DFT results

## P-4m2 phase of Si₃Ge with thallium substituted for 6.25% of its germanium atoms (7.5×10²⁰ dopants per cm³), non-SOC calculation, ordered alloy host at its undoped r2SCAN lattice constants, periodic neutral impurity array
LAK on r2SCAN geometries results
remark: not checked against measurements
energy of the conduction valley at 0.33 of the way from Γ to Z relative to the band edge (undoped host): 0.156 eV
change on doping in the energy of the conduction valley at 0.33 of the way from Γ to Z relative to the band edge: 0.012 eV

## 1.5×10²¹ cm⁻³ Tl-doped Si₃Ge (P-4m2 host, Si-site dopant fraction 4.17%), chemically ordered alloy, supercell of neutral dopants, mm2 dopant site with 2 Si and 2 Ge nearest neighbors, lattice constants from undoped r2SCAN, SOC not included
r2SCAN meta-GGA results
remark: not checked against measurements; another form is close in energy, and other methods may prefer it
energy of the conduction valley at 0.33 of the way from Γ to Z relative to the band edge (undoped host): 0.189 eV
change on doping in the energy of the conduction valley at 0.33 of the way from Γ to Z relative to the band edge: 0.000 eV